With LDA, we obtain for monoclinic InSe ((010) plane strained biaxially by +2.25%) a volume of 25.2 Å³ per atom.

With r2SCAN, we obtain for O3W (Cmcm) (+2.4% strain applied along the [001] axis) an energy relative to the unstrained cell of 9.223 meV/atom and a uniaxial stress, positive in tension of 9.229 GPa.